First-principles data

Compound, Symmetry, Case, Method, Remark, Result
fergusonite TaLuO4, No. 15, uniaxial [001] strain of -1.5%, HISS, -, calculated E_gap 6.55 eV
InZn2Sn, Fm-3m, -, MS-PBEl, -, ΔH_f 0.16 eV atom⁻¹
Ti3C2V, No. 194, -, HSE06 hybrid DFT, -, atomic volume 12.2 Å3/atom
RhSrSi3, No. 107, -, r2SCAN+SOC, -, calculated E_gap 0.00 eV
Heusler SnPd2Lu, -, -, r2SCAN meta-GGA, without LO-TO splitting, highest Γ-point phonon frequency 135 cm⁻¹
ordered Hf0.5Zr0.5TaV2Ge2, No. 107, -, r2SCAN meta-GGA, -, a-axis lattice constant 5.142 Å; unit-cell edge length c 14.37 Å; density ρ 9.842 g/cm³; mean nearest-neighbor separation 2.608 Å
NbK3S4, No. 217, -, DFT (PBEsol), -, atomic volume 28.2 Å3/atom
InMgRbBr6, No. 149, -, DFT (PBEsol), -, lowest zone-center optical phonon frequency (negative if imaginary) 39.09 cm⁻¹; mean electronic dielectric constant ε_∞ 3.165; zero-frequency electronic refractive index (directional average) 1.779; refractive index difference n_e − n_o -0.155